Task: estimate the r²SCAN result for Ba2HfReN5 (space group I4/mmm).
Answer: volume 17 Å³ per atom

Q: What does r2SCAN+U give for CsVF3 (space group R-3m)?
A: The largest atomic moment is 2.31 μB, the magnetisation is 0.00 T and the lead of parallel spins over the best other order is -44 meV per magnetic atom.

Q: What does r2SCAN+U give for Fe3MoO6 (space group Ia-3)?
A: The largest atomic moment is 3.94 μB, the magnetisation is 0.00 T and the lead of parallel spins over the best other order is -153 meV per magnetic atom.

Task: estimate the r²SCAN result for CoZnB (space group Pnma).
Answer: net moment 0.0 μB per atom

Q: What does r2SCAN+rVV10 give for TiRuS3 (space group R3c)?
A: The calculated least direct gap is 0.77 eV.

Task: estimate the r2SCAN+U result for Zn3Cr2O8 (space group Cmce).
Answer: energy of formation -1.7 eV per atom

Task: estimate the r²SCAN result for Li3In2Se4F (space group R-3m).
Answer: density 4.48 g/cm³, energy above competing phases 151 meV/atom and cohesive energy 3.38 eV/atom

Q: What does r²SCAN give for a ZrMn2Fe6(103) slab (space group I41/amd)?
A: The surface energy is 2.3 J/m².

Q: What does r²SCAN give for LaAu3Zn5 (space group P63/mmc)?
A: The energy of formation is -0.4 eV per atom.

Task: estimate the r²SCAN result for ThFeCH (space group P42/mmc).
Answer: shear modulus 81 GPa and Young's modulus 206 GPa

Q: What does r2SCAN+rVV10 give for Hf3Te5 (space group P-1)?
A: The energy of formation is -0.9 eV per atom.

Task: estimate the r²SCAN result for LiGd4H3Cl8 (space group Pm).
Answer: density 4.60 g/cm³, energy above competing phases 41 meV/atom and cohesive energy 4.17 eV/atom

Task: estimate the r²SCAN result for Au3AlO4 (space group P-1).
Answer: shear modulus 46 GPa and Young's modulus 125 GPa

Q: What does r2SCAN+rVV10 give for Ga2Sn2O3 (space group P21/m)?
A: The energy of formation is -1.3 eV per atom.

Task: estimate the derived from r2SCAN and from the RPA on formation and cohesion (on r2SCAN's orbitals) result for OsB (space group I41md).
Answer: disagreement between the RPA's formation energy and the functional's 0.04 eV per atom

Q: What does r2SCAN+U give for NiMnO2 (space group Pmma)?
A: The net moment is 0.0 μB per atom.